Calculated properties

| Formula | Space group | System | Method | Remark | Result |
|---|---|---|---|---|---|
| NiSi2 | Fm-3m | Rh at the Si position | r2SCAN | - | Rh Bader charge -0.65 e; local magnetic moment on Rh 0 μ_B; trace of the relaxation volume tensor -3.8 Å^3; shortest rhodium-silicon distance 2.52 angstrom; shortest rhodium-nickel distance 2.58 angstrom |
| excess Rh atom in non-crystalline AlN | - | in the +2 charge state, mean over the most stable site of each cell | r2SCAN | a learned potential made the glass; charge or spin leaves the guest in some cells | net Bader charge of Rh 0.19 e; spin moment of the whole cell (N↑ − N↓) 1 μ_B |
| excess Rh atom in non-crystalline Al2SiO5 | - | in the 0 charge state, mean over the most stable site of each cell | r2SCAN | a learned potential made the glass | net Bader charge of Rh -0.06 e; spin moment of the whole cell (N↑ − N↓) 1 μ_B |
| bare Rh(111) surface | - | surface Rh atom (bonded to 9 Rh, and to Cl and W of the adsorbate; 0.1 Å above the adsorbate-free surface's top heavy atom) beside reacted WOCl4 (split into Cl2OW (on Rh) and 2 × Cl (on Rh)), adsorbed at an areal density of 1.01/nm² | r2SCAN on r2SCAN+rVV10 geometries | other products may be lower | Bader effective charge of rhodium in the ground state -0.06 e; q_Bader(Rh) with the core hole (hole charge included) -0.16 e |
| V2N | P-31m | Rh diffusion by exchange with a vacancy, substituting for V, as a complex with a vacant V site | r2SCAN | - | Bader atomic charge of rhodium in the transition-state configuration -0.36 e; local magnetic moment on Rh in the transition state 0 μ_B; V_rel (saddle point) 0.4 Å^3; shortest Rh-N interatomic distance at the saddle point 2.03 angstrom; shortest Rh-V interatomic distance at the saddle point 2.63 angstrom |
| WC | P-6m2 | Rh diffusion by exchange with a vacancy, substituting for W, as a complex with a vacant W site | r2SCAN | - | Bader atomic charge of rhodium in the transition-state configuration 0.34 e; local magnetic moment on Rh in the transition state 0 μ_B; V_rel (saddle point) -0.5 Å^3; shortest Rh-C interatomic distance at the saddle point 2.20 angstrom; shortest Rh-W interatomic distance at the saddle point 2.82 angstrom |
| an extra Rh atom in amorphous TiSi2O6 | - | charge -1, mean over cells' lowest sites | r2SCAN | a learned potential made the glass | net Bader charge of Rh -0.04 e; spin moment of the whole cell (N↑ − N↓) 0.0 μ_B |
| an extra Rh atom in amorphous Nb2O5 | - | charge +3, mean over cells | r2SCAN | a learned potential made the glass | Bader charge of Rh at the highest-energy point of the migration path 1.24 e; transition-state total magnetic moment for migration 0.0 μ_B; first-neighbor distance of Rh at the saddle point for migration 1.94 angstrom; host strain energy at the saddle point of the hop 5.04 eV |